DFT results

Within rev-vdW-DF2//r2SCAN+rVV10, the reaction SiH4(g) + NH2* → NH(SiH3)* + H2(g) (exchange with a surface group; the molecule's Si atom gives one of its own H atoms to the leaving group, and takes the surface's) at a surface In atom on otherwise clean InN(10-10) (a neighbouring N bears H, 1.61 nm² cell) (remark: not checked against measurements; the surface rearranged as it relaxed) is found to have a reaction energy (from the separated reactants to the separated products) of -0.36 eV.